First-principles data

Bi1 Ge1 Te2 [C2/m, No. 12] was studied in PBE (remark: doubtful), where its density of states within about 0.4 eV of the Fermi level equals 0.535 states/eV per atom and its energy relative to the R-3m order equals 15.13 meV/atom.
In6 Ir1 O8 Si2 [Fm-3m, No. 225] ((001) biaxial strain, ε = -3.6%) was studied in PBEsol (remark: doubtful), where its density of states within about 0.4 eV of the Fermi level equals 0.139 states/eV per atom.
Within LAK, Co1 Mn1 Sc12 Te4 [P-62m, No. 189] (at 8 GPa) is found to have a density of states within about 0.4 eV of the Fermi level of 0.839 states/eV per atom.
CoFe2O4 [Fd-3m] (at 10 GPa) was studied in optB86b-vdW, where its density of states within about 0.4 eV of the Fermi level equals 0.783 states/eV per atom, its spin polarisation near the Fermi level equals -86.57 % and its largest spin moment on one atom equals 2.211 μB.
Within WC, pyrite-type PdSe2 (at 3 GPa) is found to have a density of states within about 0.4 eV of the Fermi level of 0.553 states/eV per atom.
Co2 Mo2 Si3 Ti1 [Cmcm, No. 63] was studied in PBE, where its density of states within about 0.4 eV of the Fermi level equals 0.530 states/eV per atom.
Within PBEsol, MnZn3 [P4/mmm] (+0.8% biaxial strain in the (001) plane) is found to have a density of states within about 0.4 eV of the Fermi level of 0.412 states/eV per atom, a largest spin moment on one atom of 2.616 μB, an energy relative to the unstrained cell of 0.440 meV/atom and a mean in-plane stress, positive in tension of 1.049 GPa. In the lab, unstrained MnZn3 (α) shows an ordered moment of 2.5 μB (for Mn, neutron diffraction).
ordered Ta0.25Nb0.75Se2 [P2/m, No. 10] was studied in PBE, where its density of states within about 0.4 eV of the Fermi level equals 0.644 states/eV per atom.
Within PBE, RuCo2NiSi8 [P4/mmm] is found to have a density of states within about 0.4 eV of the Fermi level of 0.361 states/eV per atom.
Within rev-vdW-DF2+U, Nb1 O8 V3 [Cmmm, No. 65] is found to have a density of states within about 0.4 eV of the Fermi level of 0.360 states/eV per atom, a spin polarisation near the Fermi level of 99.95 % and a largest spin moment on one atom of 1.454 μB.
Within LDA, AlB3Sb4 [C2/m] is found to have a density of states within about 0.4 eV of the Fermi level of 0.117 states/eV per atom.
ReMoO6 [P4212] was studied in WC, where its density of states within about 0.4 eV of the Fermi level equals 0.164 states/eV per atom.